Simulation summary

LDA gives w-ZnO with 4.17% Ce and 4.17% compensating vacancies on the cation sublattice (zero stress, single Zn44Ce2O48 SQS, lowest-energy unconstrained switching path found, 48 f.u. reversed) (remark: not checked against measurements) a ferroelectric switching barrier of 60.4 meV per formula unit.
HSE06 on r2SCAN+rVV10 geometries gives Hf0.5Zr0.5O2:Lu (Pca2₁, 6.25% cation-site substitution, 1.56% of O sites vacant for charge balance) ((111) film under 0% biaxial strain, one quasirandom Hf15Zr15Lu2O63 supercell, lowest of the unconstrained polarization-reversal paths found, 32 f.u. reversed) (remark: not checked against measurements; its saddle is one of uniform reversal) a ferroelectric switching barrier of 41.8 meV per formula unit.
r2SCAN+rVV10 predicts that Sn-doped polar orthorhombic Hf0.5Zr0.5O2 (Pca2₁) with Sn on 6.25% of cation sites ((111) layer under equibiaxial strain of -2%, one Hf15Zr15Sn2O64 special quasi-random cell, domain-wall-free switching with interchange of spacer and polar sublayers) (remark: not checked against measurements) has a ferroelectric switching barrier of 48.2 meV per formula unit, an energy offset of the reversed-polarization state from the starting state, without dopant migration of -0.3 meV per formula unit, a ferroelectric polarization P_s along c, half of the total reversal 2P_s of 57.0 μC/cm² and a spontaneous polarization along the film normal of 34.0 μC/cm².
LDA gives wurtzite AlN with 16.7% Zn and 16.7% Zr on the cation sublattice ((0001) film, +3% biaxial strain, Al32Zn8Zr8N48 SQS cell, homogeneous polarization switching via the h-BN-like structure) (remark: not checked against measurements) a ferroelectric switching barrier of 120.9 meV per formula unit, an energy offset of the reversed-polarization state from the starting state, without dopant migration of -6.7 meV per formula unit and a ferroelectric polarization P_s along c, half of the total reversal 2P_s of 99.7 μC/cm².
HSE06 on r2SCAN+rVV10 geometries predicts that polar orthorhombic (Pca21) ZrO2 with N on 1.56% of the anion sites and H on 1.56% of the anion sites (mechanically free Zr32O62NH cell, single-domain switching, spacer layers turning polar and polar layers nonpolar) (remark: not checked against measurements) has a ferroelectric switching barrier of 47.1 meV per formula unit.
HSE06 on r2SCAN+rVV10 geometries predicts that wurtzite GaN with Li on 12.5% of the cation sites and Si on 25% of the cation sites (stress-free, one quasi-random Ga30Si12Li6N48 cell, lowest unconstrained path found for polarization reversal in 48 formula units) (remark: not checked against measurements) has a ferroelectric switching barrier of 92.6 meV per formula unit.
r2SCAN+rVV10 predicts that wurtzite AlN with 4.17% Li and 8.33% Hf on the cation sublattice (zero stress, single Al42Hf4Li2N48 SQS, lowest-energy unconstrained switching path found, 48 f.u. reversed) (remark: not checked against measurements) has a ferroelectric switching barrier of 72.3 meV per formula unit.
HSE06 on r2SCAN+rVV10 geometries gives wurtzite ZnS with Mg on 50% of the cation sites (stress-free, one quasi-random Zn24Mg24S48 cell, lowest unconstrained path found for polarization reversal in 48 formula units) (remark: not checked against measurements) a ferroelectric switching barrier of 59.0 meV per formula unit.
LDA gives polar orthorhombic (Pca21) ZrO2 with Ba on 3.12% of the cation sites and Mo on 3.12% of the cation sites (zero stress, single Zr30BaMoO64 SQS cell, homogeneous polarization switching with polar and spacer layers interchanged) (remark: not checked against measurements) a ferroelectric switching barrier of 29.1 meV per formula unit, an energy offset of the reversed-polarization state from the starting state, without dopant migration of -0.2 meV per formula unit and a ferroelectric polarization P_s along c, half of the total reversal 2P_s of 55.6 μC/cm².
r²SCAN predicts that polar orthorhombic (Pca21) Hf0.5Zr0.5O2 with Al on 6.25% of the cation sites and Cl on 3.12% of the anion sites (stress-free, one quasi-random Hf15Zr15Al2O62Cl2 cell, lowest unconstrained path found for polarization reversal in 32 formula units) (remark: not checked against measurements) has a ferroelectric switching barrier of 29.3 meV per formula unit.
HSE06 on r2SCAN+rVV10 geometries predicts that polar orthorhombic (Pca21) ZrO2 with Ge on 6.25% of the cation sites and Ti on 6.25% of the cation sites (stress-free, one quasi-random Zr28Ge2Ti2O64 cell, uniform polarization reversal with oxygen crossing the cation planes, through Pbcm) (remark: not checked against measurements; the polar phase is strongly distorted) has a ferroelectric switching barrier of 176.5 meV per formula unit.
LDA gives polar orthorhombic (Pca21) HfO2 with Lu on 6.25% of the cation sites and compensating vacancies on 1.56% of the O sites ((001) film at -2% biaxial strain, one quasi-random Hf30Lu2O63 cell, uniform polarization reversal through the tetragonal structure) (remark: not checked against measurements) a ferroelectric switching barrier of 55.8 meV per formula unit, an energy offset of the reversed-polarization state from the starting state, without dopant migration of 12.3 meV per formula unit and a ferroelectric polarization P_s along c, half of the total reversal 2P_s of 57.1 μC/cm².
HSE06 on r2SCAN+rVV10 geometries predicts that Hf0.5Zr0.5O2:Ga (Pca2₁, 12.5% cation-site substitution, 3.12% of O sites vacant for charge balance) ((111) film under 0% biaxial strain, one quasirandom Hf14Zr14Ga4O62 supercell, lowest of the unconstrained polarization-reversal paths found, 32 f.u. reversed) (remark: not checked against measurements) has a ferroelectric switching barrier of 85.4 meV per formula unit.
PBEsol predicts that polar orthorhombic HfO2 (space group Pca2_1) with compensating V_O on 3.12% of O sites and Y on 12.5% of cation sites, the dopants filling adjacent cation planes normal to the b axis in turn (zero stress, Hf28Y4O62 supercell, lowest-energy unconstrained polarization switching path found for 32 formula units) (remark: not checked against measurements) has a ferroelectric switching barrier of 43.1 meV per formula unit.
PBEsol gives w-AlN:Dy with Dy at 25% of cation sites (fully relaxed, one Al36Dy12N48 SQS, uniform switching through the layered hexagonal (P6_3/mmc) structure) (remark: not checked against measurements) a ferroelectric switching barrier of 204.7 meV per formula unit, an energy offset of the reversed-polarization state from the starting state, without dopant migration of 9.7 meV per formula unit and a ferroelectric polarization P_s along c, half of the total reversal 2P_s of 112.7 μC/cm².
PBEsol gives polar orthorhombic (Pca21) ZrO2 with uncompensated vacancies on 3.12% of the O sites ((111) film at 0% biaxial strain, Zr32O62 cell, lowest unconstrained path found for polarization reversal in 32 formula units) (remark: not checked against measurements; a path that begins at a vacancy wasn't tried) a ferroelectric switching barrier of 43.6 meV per formula unit.
r2SCAN+rVV10 predicts that o-HfO2 (Pca2_1) anion-doped with S on 1.56% of the anion sublattice (mechanically free Hf32O63S cell, single-domain switching, spacer layers turning polar and polar layers nonpolar) (remark: not checked against measurements) has a ferroelectric switching barrier of 84.2 meV per formula unit, an energy offset of the reversed-polarization state from the starting state, without dopant migration of 23.6 meV per formula unit and a ferroelectric polarization P_s along c, half of the total reversal 2P_s of 53.5 μC/cm².
HSE06 on r2SCAN+rVV10 geometries predicts that wurtzite AlN with Mg on 18.8% of the cation sites and compensating vacancies on 6.25% of the N sites (stress-free, one quasi-random Al39Mg9N45 cell, uniform polarization reversal through the layered hexagonal structure) (remark: not checked against measurements) has a ferroelectric switching barrier of 101.1 meV per formula unit.
HSE06 on r2SCAN+rVV10 geometries gives wurtzite Al0.67Sc0.33N with 8.33% Ca and 8.33% Si on the cation sublattice (fully relaxed, one Al24Sc16Si4Ca4N48 SQS, uniform switching through the layered hexagonal (P6_3/mmc) structure) (remark: not checked against measurements) a ferroelectric switching barrier of 118.3 meV per formula unit.
HSE06 on r2SCAN+rVV10 geometries predicts that Ti-doped polar orthorhombic Hf0.5Zr0.5O2 (Pca2₁) with Ti on 12.5% of cation sites ((001)-oriented film at -2% epitaxial strain, biaxial, one Hf14Zr14Ti4O64 special quasirandom structure, uniform switching through the Pbcm phase, oxygen ions passing through the cation planes) (remark: not checked against measurements) has a ferroelectric switching barrier of 122.2 meV per formula unit.
HSE06 on r2SCAN+rVV10 geometries predicts that wurtzite AlN with Ga on 16.7% of the cation sites and Y on 16.7% of the cation sites (stress-free, one quasi-random Al32Ga8Y8N48 cell, lowest unconstrained path found for polarization reversal in 48 formula units) (remark: not checked against measurements) has a ferroelectric switching barrier of 65.6 meV per formula unit.
r2SCAN+rVV10 predicts that polar orthorhombic (Pca21) HfO2 with N on 3.12% of the anion sites and H on 3.12% of the anion sites (stress-free Hf32O60N2H2 supercell, uniform polarization switching through the Pbcm phase, oxygen passing through the cation planes) (remark: not checked against measurements) has a ferroelectric switching barrier of 161.8 meV per formula unit, an energy offset of the reversed-polarization state from the starting state, without dopant migration of 14.4 meV per formula unit and a ferroelectric polarization P_s along c, half of the total reversal 2P_s of 66.5 μC/cm².
r²SCAN gives wurtzite GaN with 8.33% Mg and 8.33% Si on the cation sublattice ((0001) film under 0% biaxial strain, one quasirandom Ga40Mg4Si4N48 supercell, lowest of the unconstrained polarization-reversal paths found, 48 f.u. reversed) (remark: not checked against measurements) a ferroelectric switching barrier of 101.8 meV per formula unit.
PBEsol predicts that orthorhombic Pca2_1 HfO2 with Al and Si on 12.5% and 6.25% of the cation sites and compensating V_O on 3.12% of the O sites (zero stress, single Hf26Al4Si2O62 SQS cell, homogeneous polarization switching with polar and spacer layers interchanged) (remark: not checked against measurements; includes an atom's hop to another site) has a ferroelectric switching barrier of 85.5 meV per formula unit, an energy offset of the reversed-polarization state from the starting state, without dopant migration of -24.9 meV per formula unit and a ferroelectric polarization P_s along c, half of the total reversal 2P_s of 40.0 μC/cm².